DFT results

otherwise H-passivated Si(001)-2×1 surface, reaction SiH3CH3(g) → SiH3* + CH3* (dissociative adsorption) at neighbouring atoms of two dimers in one row (bare Ge and bare Ge), in-plane supercell area 2.36 nm² by transition-state theory on r²SCAN+rVV10 (remark: this method missed its lab check on barriers) → log₁₀ of the first-order rate constant for reaction from the adsorbed state, in s⁻¹, at 800 °C 6.4, log₁₀ of the first-order rate constant for reaction from the adsorbed state, in s⁻¹, at 1000 °C 7.3
hydroxyl-terminated α-Al2O3(0001), 15.3 bridging OH per nm², reaction O-SiMe3* + NH3 → O-H* + SiMe3(NH2) (inhibitor's displacement; following O-H* + SiMe3(NMe2) → O-SiMe3* + HNMe2; the grafted Si is bonded to one O of the surface), in-plane supercell area 1.37 nm² by transition-state theory on ωB97M-V//r²SCAN+rVV10 (remark: not checked against measurements) → log₁₀ of the first-order rate constant for reaction from the adsorbed state, in s⁻¹, at 300 °C -9.3, log₁₀ of the first-order rate constant for reaction from the adsorbed state, in s⁻¹, at 400 °C -6.2
otherwise H-covered Si(001)-2×1, reaction F* + H* → HF(g) (recombinative desorption) at the two atoms of one dimer (Si-F and Si-H), 2.36 nm² cell by transition-state theory on rev-vdW-DF2//r²SCAN+rVV10 (remark: r2SCAN+rVV10 missed its lab check on barriers; the products lie above the transition state; the saddle may be that of another motion) → log₁₀[k(400 °C)/s⁻¹] for the barrier-crossing step -6.2, log₁₀[k(600 °C)/s⁻¹] for the barrier-crossing step -1.5, log₁₀[k(800 °C)/s⁻¹] for the barrier-crossing step 1.4, log₁₀[k(1000 °C)/s⁻¹] for the barrier-crossing step 3.5
NH2/NH-terminated β-Si3N4(0001) (6.0 and 6.0 nm⁻², respectively), reaction N-H* + SiH2(NEt2)2 → N-SiH(NEt2)2* + H2 (first ligand exchange), A_cell = 1.50 nm² by transition-state theory on HSE06-D3(BJ)//r²SCAN+rVV10 with a ωB97M-V cluster correction (remark: r2SCAN+rVV10 missed its lab check on barriers) → log10 of the first-order rate constant in s⁻¹ for barrier crossing from the adsorbed state at 100 °C -6.8, log10 of the first-order rate constant in s⁻¹ for barrier crossing from the adsorbed state at 200 °C -2.8, log10 of the first-order rate constant in s⁻¹ for barrier crossing from the adsorbed state at 300 °C -0.2, log10 of the first-order rate constant in s⁻¹ for barrier crossing from the adsorbed state at 400 °C 1.6
hydroxylated (-111) surface of monoclinic ZrO2, bearing 4.5 bridging OH groups per square nanometre, reaction O-H* + HfCl4 → O-HfCl3* + HCl (first ligand exchange), in-plane supercell area 1.33 nm² by transition-state theory on rev-vdW-DF2//r²SCAN+rVV10 (remark: r2SCAN+rVV10 missed its lab check on barriers; a more strongly bound state lies off this path; the products lie above the transition state) → log₁₀ of the first-order rate constant for reaction from the adsorbed state, in s⁻¹, at 100 °C 1.2, log₁₀ of the first-order rate constant for reaction from the adsorbed state, in s⁻¹, at 200 °C 3.6, log₁₀ of the first-order rate constant for reaction from the adsorbed state, in s⁻¹, at 300 °C 5.1, log₁₀ of the first-order rate constant for reaction from the adsorbed state, in s⁻¹, at 400 °C 6.1
amorphous SiO2 with 4.1 OH per nm², etch step (*O)3Si(OH) + H2O(g) + H2O(g) → (*O)2Si(OH)2 + *OH + H2O(g) (H2O breaking the Si-O back bond, with a second H2O as the proton's relay), at the Si that starts bonded to O at 1.60, O at 1.63, O at 1.64 and O at 1.64 Å, whose 1.64 Å bond breaks, 1.45 nm² cell by transition-state theory on HSE06-D3(BJ)//r²SCAN+rVV10 with a CCSD(T) cluster correction (remark: r2SCAN+rVV10 missed its lab check on barriers; a higher saddle may lie on the way; one patch of a glass that a learned potential made; one site of one small amorphous model; the surface is metastable, as it has a lower form) → base-10 logarithm of the first-order rate constant in s⁻¹ for reaction of the adsorbed reactant at 25 °C -16.0, base-10 logarithm of the first-order rate constant in s⁻¹ for reaction of the adsorbed reactant at 250 °C -4.4, base-10 logarithm of the first-order rate constant in s⁻¹ for reaction of the adsorbed reactant at 600 °C 1.7
clean Rh(111), reaction N2H4 → NH2* + NH2* (dissociative adsorption), in-plane supercell area 0.99 nm² by transition-state theory on rev-vdW-DF2//r²SCAN+rVV10 (remark: r2SCAN+rVV10 missed its lab check on barriers; its electronic state is in doubt; r2SCAN+rVV10's magnetism here may be an artefact) → log₁₀ of the first-order rate constant for reaction from the adsorbed state, in s⁻¹, at 100 °C 9.0, log₁₀ of the first-order rate constant for reaction from the adsorbed state, in s⁻¹, at 200 °C 9.8, log₁₀ of the first-order rate constant for reaction from the adsorbed state, in s⁻¹, at 300 °C 10.4, log₁₀ of the first-order rate constant for reaction from the adsorbed state, in s⁻¹, at 400 °C 10.8
Al0.25Ga0.75N(0001) with adsorbed H, reaction H* + H* → H2(g) (recombinative desorption) at two neighbouring top atoms (Ga-H and Ga-H), fractional H surface coverage 0.75, slab supercell with 1.04 nm² surface area per side by transition-state theory on rev-vdW-DF2//r²SCAN+rVV10 (remark: r2SCAN+rVV10 missed its lab check on barriers; one random arrangement of the alloy) → lg(k/s⁻¹) at 700 °C 2.2, lg(k/s⁻¹) at 900 °C 4.4, lg(k/s⁻¹) at 1100 °C 5.9
clean Ge(001)-2x1, reaction C (adatom) + Ge (top layer) → C (top layer) + Ge (adatom) (an adatom's exchange into the top layer), in-plane supercell area 2.56 nm² by transition-state theory on HSE06-D3(BJ)//r²SCAN+rVV10 (remark: not checked against measurements; its electronic state is in doubt) → log k (base 10, s⁻¹) relative to an intermediate as the starting state, T = 300 °C 10.3, log k (base 10, s⁻¹) relative to an intermediate as the starting state, T = 400 °C 10.7, log k (base 10, s⁻¹) relative to an intermediate as the starting state, T = 500 °C 11.0
hydroxylated (010) surface of β-Ga2O3 with terminal and bridging OH densities of 5.8 and 5.8 nm⁻², respectively, reaction (O)2GaEt* + H2O → (O)2Ga(OH)* + C2H6 (co-reactant's ligand exchange; following O-H* + GaEt3 → O-GaEt2* + C2H6 and then O-H* + O-GaEt2* → (O)2GaEt* + C2H6; the grafted Ga is bonded to two O and two OH of the surface), in-plane supercell area 1.37 nm² by transition-state theory on rev-vdW-DF2//r²SCAN+rVV10 (remark: r2SCAN+rVV10 missed its lab check on barriers; a higher saddle may lie on the way; the barrier may be largely the molecule's release from another site) → log₁₀ of the first-order rate constant for reaction from the adsorbed state, in s⁻¹, at 400 °C 3.1
bare (111) facet of bixbyite-structured In2O3, ligand transfer O* + BBr3 → O-BBr2* + Br*, which hands Br to a top In atom (originally bonded to 5 O), 1.78 nm² slab cell by transition-state theory on HSE06-D3(BJ)//r²SCAN+rVV10 (remark: not checked against measurements; a higher saddle may lie on the way; the barrier may be largely the molecule's release from another site; the ligand ends on another atom; the saddle covers only a later part of the step) → log10 of the first-order rate constant in s⁻¹ for reaction of the adsorbed reactant at 150 °C 0.9, log10 of the first-order rate constant in s⁻¹ for reaction of the adsorbed reactant at 250 °C 3.3, log10 of the first-order rate constant in s⁻¹ for reaction of the adsorbed reactant at 350 °C 4.9
otherwise H-covered (000-1) surface of 4H-SiC, reaction SiH3* → SiH2* + H* (decomposition of an adsorbed fragment; the group's H moves to a surface C atom that is two bonds from its site) at two neighbouring top atoms (C-SiH3 and bare C), in-plane supercell area 0.98 nm² by transition-state theory on r²SCAN+rVV10 (remark: this method missed its lab check on barriers) → lg(k/s⁻¹) at 1100 °C 10.3, lg(k/s⁻¹) at 1350 °C 10.7, lg(k/s⁻¹) at 1600 °C 11.0
bare monoclinic HfO2(-111), reaction AlMe3 → AlMe2* + Me* (dissociative adsorption), A_cell = 1.31 nm² by transition-state theory on r²SCAN+rVV10 (remark: this method missed its lab check on barriers) → log10 of the first-order rate constant in s⁻¹ for barrier crossing from the adsorbed state at 100 °C 5.9, log10 of the first-order rate constant in s⁻¹ for barrier crossing from the adsorbed state at 200 °C 7.4, log10 of the first-order rate constant in s⁻¹ for barrier crossing from the adsorbed state at 300 °C 8.4, log10 of the first-order rate constant in s⁻¹ for barrier crossing from the adsorbed state at 400 °C 9.1
clean GaAs (110) facet, reaction Al (adatom) + Ga (top layer) → Al (top layer) + Ga (adatom) (an adatom's exchange into the top layer), in-plane supercell area 1.35 nm² by transition-state theory on r²SCAN+rVV10 (remark: not checked against measurements) → lg(k/s⁻¹) at 400 °C 6.4, lg(k/s⁻¹) at 550 °C 7.6, lg(k/s⁻¹) at 700 °C 8.4
AlN(10-10), outermost Al atoms each bonded to one NH2, outermost N atoms each bonded to one H, reaction N-H* + Hf(NEtMe)4 → N-Hf(NEtMe)3* + HNEtMe (first ligand exchange), in-plane supercell area 0.93 nm² by transition-state theory on ωB97M-V//r²SCAN+rVV10 (remark: r2SCAN+rVV10 missed its lab check on barriers; crowded by its periodic images) → log₁₀ of the first-order rate constant for reaction from the adsorbed state, in s⁻¹, at 100 °C 2.8, log₁₀ of the first-order rate constant for reaction from the adsorbed state, in s⁻¹, at 200 °C 4.9, log₁₀ of the first-order rate constant for reaction from the adsorbed state, in s⁻¹, at 300 °C 6.3, log₁₀ of the first-order rate constant for reaction from the adsorbed state, in s⁻¹, at 400 °C 7.3
clean Ge(001)-2x1, reaction BH3(g) → BH2* + H* (dissociative adsorption) at neighbouring atoms of two dimers in one row (bare Ge and bare Ge), in-plane supercell area 2.56 nm² by transition-state theory on HSE06-D3(BJ)//r²SCAN+rVV10 (remark: r2SCAN+rVV10 missed its lab check on barriers) → log₁₀ of the first-order rate constant for reaction from the adsorbed state, in s⁻¹, at 300 °C 6.9, log₁₀ of the first-order rate constant for reaction from the adsorbed state, in s⁻¹, at 400 °C 7.9, log₁₀ of the first-order rate constant for reaction from the adsorbed state, in s⁻¹, at 500 °C 8.6